Task: estimate the RPBE result for a (111)-oriented MoNb₃ surface [No. 223] (slab: large).
Answer: O adsorption energy (RPBE) -2.49 eV

Q: What does r2SCAN give for Tc₂WHf [No. 225]?
A: The crystal density is 14.51 g cm⁻³, the energy relative to the most stable decomposition products is -48 meV atom⁻¹, the cohesive energy Ec is 7.09 eV/atom and the N(EF) is 0.26 per eV per atom.

Q: What does r2SCAN give for the neutral O vacancy (V_O) in 3R-ScAgO₂?
A: The change in total supercell magnetisation on introducing a vacancy is 0.00 μ_B.

Task: estimate the r2SCAN result for diopside (calcium magnesium metasilicate) [No. 15].
Answer: reflectance at a wavelength of 58.4 nm from time-dependent density functional theory 14.2 %, reflectance at a wavelength of 30.4 nm from time-dependent density functional theory 1.61 %, TDDFT absorption depth at 58.4 nm 6.7 nm and TDDFT absorption depth at 30.4 nm 17.2 nm

Q: What does r2SCAN give for a (101)-oriented Ga₂CuLiSe₄ surface [No. 82]?
A: The surface energy per unit area is 0.45 J/m^2.

Task: estimate the PBE0 result for CrCaBa₄Si₈B₄O₂₈ [No. 42].
Answer: calculated VBM–CBM gap 5.49 eV

Q: What does r2SCAN give for GaIr₃Np₂ [No. 194]?
A: The V/N is 17.9 A^3/atom.

Task: estimate the r2SCAN result for TaRh2 [Pnma].
Answer: E_form -0.62 eV/atom

Task: estimate the r2SCAN result for a (112)-oriented Fe₅Ge₂ surface [No. 12].
Answer: oxygen adsorption energy calculated with the r²SCAN functional -0.668 eV

Q: What does the study of adsorption in HSE06+D4 (starting from r²SCAN's structures) give for a (010)-oriented Au₃Ag₃Li surface [No. 65] (remark: on one of two sides that nearly tie)?
A: The COOH adsorption energy (HSE06+D4) is -0.12 eV and the COOH adsorption energy minus HCOO adsorption energy using HSE06 with Grimme's D4 dispersion correction is 0.987 eV.

Q: What does r2SCAN give for AlPtO₂ [No. 166]?
A: The V/N is 10.4 A^3/atom.

Q: What does r2SCAN give for the (10-11) surface of Sr17MgCu18P18 [P-3m1]?
A: The surface energy per unit area is 1.03 J/m^2.